Simulation summary

formula & space group & case & method & remark & γ$_{surf}$ [J/m2] \\
\hline
KZnP & P63/mmc & (0001) surface & DFT (r2SCAN) & may be polar & 0.93 \\